First-principles data

crystal & space group & case & method & remark & result & lab value \\
\hline
Sn$_{5}$Au$_{8}$PtMg$_{9}$Ge$_{4}$ & I-4m2, no. 119 & - & DFT (r2SCAN) & - & E$_{f}$ -0.44 eV atom⁻¹ & - \\
Al$_{3}$InN$_{4}$ & I-42m, no. 121 & - & DFT (r2SCAN) & - & incompressibility 191 GPa & - \\
Sc3Zr4Ge6Te & Pmmn & - & r2SCAN+rVV10 & - & surface energy weighted by Wulff facet area fractions 0.59 J m-2; percentage of total facet area from the dominant form in the equilibrium morphology 68 %; Wulff shape flatness 4.3; elongation of the Wulff shape 1.04; sphericity of the Wulff shape 0.64; formation energy at a particle size of 5 nm -0.827 eV atom⁻¹ & - \\
AgKCO$_{3}$ & Ibca, no. 73 & - & DFT (r2SCAN) & - & E$_{f}$ -1.42 eV atom⁻¹ & - \\
(010) Ru$_{4}$InPb$_{3}$O$_{14}$ surface & C2, no. 5 & - & DFT (r2SCAN) & - & surface energy per unit area 1.01 J m-2 & - \\
RbCa2Mo2ReO12 & C2/c & - & DFT (r2SCAN) & - & shear elastic modulus 25 GPa; E-modulus 66 GPa & - \\
TeO$_{2}$ & P3$_{2}$21, no. 154 & - & r2SCAN+rVV10 & - & calculated band-gap energy 3.22 eV & TeO2 (amorphous): optical gap 3.79 eV (UV optical absorption) \\
(10-11) Ga$_{2}$Ho surface & P6/mmm, no. 191 & - & DFT (r2SCAN) & - & surface energy per unit area 1.14 J m-2 & - \\
Hg2NiF6 & P-3 & - & r2SCAN+U+rVV10 & - & site magnetic moment (max.) 1.75 μB; saturation magnetization 0.00 T; energy change from FM to the most stable non-FM ordering -1 meV per magnetic atom & - \\
W$_{3}$SeS$_{5}$ & Cc, no. 9 & - & r2SCAN+rVV10 & - & incompressibility 58 GPa & - \\
MgNaSF & Pnma, no. 62 & - & DFT (r2SCAN) & - & net spin moment 0.00 μB/atom & - \\
Nb$_{16}$CsSi$_{4}$Te$_{16}$ & P4/m, no. 83 & - & r2SCAN+rVV10 & - & surface energy weighted by Wulff facet area fractions 0.19 J m-2; percentage of total facet area from the dominant form in the equilibrium morphology 77 %; Wulff shape flatness 1; elongation of the Wulff shape 8.68; sphericity of the Wulff shape 0.60; formation energy at a particle size of 5 nm -0.682 eV atom⁻¹ & - \\
(112) double perovskite MnNiY$_{2}$O$_{6}$ surface & - & on: anion & r2SCAN+U & - & energy of adsorption E$_{ad}$ of H bound to an anion -1.88 eV & - \\
rhombohedral V$_{2}$AlO$_{4}$ & - & - & DFT (r2SCAN) & 79% if the elements aren't told apart & percentage of total facet area from the dominant form in the equilibrium morphology 46 % & - \\
Mg2Sb3I & C2/c & - & r2SCAN+rVV10 & - & shear elastic modulus 14 GPa; E-modulus 35 GPa & - \\
Al$_{14}$Ni$_{7}$Fe$_{6}$ & R-3, no. 148 & - & DFT (r2SCAN) & - & density 5.70 g/cc; E$_{compound}$ − E$_{competing}$ phases 36 meV/atom; atomisation energy per atom 4.57 eV atom⁻¹; density of states at the Fermi level 0.34 per eV per atom & - \\
W10S19 & Pmc21 & - & r2SCAN+rVV10 & - & atomic volume 18.3 Å3/atom & - \\
Ba4GeSiAs8 & I-4 & - & r2SCAN+rVV10 & - & density 5.12 g/cc; E$_{compound}$ − E$_{competing}$ phases 3 meV/atom; atomisation energy per atom 3.91 eV atom⁻¹ & - \\
HfLuN$_{2}$ & R-3m, no. 166 & - & DFT (r2SCAN) & - & net spin moment 0.00 μB/atom & - \\
double perovskite MgBa$_{2}$TeO$_{6}$ & - & - & DFT (r2SCAN) & - & shear elastic modulus 80 GPa; E-modulus 198 GPa & - \\
Zr3FeAl5 & P-3m1 & - & DFT (r2SCAN) & - & average energy of a set of vacancies 2.00 eV & - \\
(31-1) Ba$_{4}$Mn$_{3}$ThP$_{8}$O$_{32}$ surface & C2/m, no. 12 & - & r2SCAN+U & perhaps lowered by a distortion & surface energy per unit area 0.69 J m-2 & - \\
YCa$_{4}$Te$_{5}$ & I4/mmm, no. 139 & - & r2SCAN+rVV10 & - & atomic volume 31.1 Å3/atom & - \\
Rh$_{7}$Hf$_{6}$As$_{3}$Te$_{4}$ & R3, no. 146 & - & DFT (r2SCAN) & - & net spin moment 0.00 μB/atom & - \\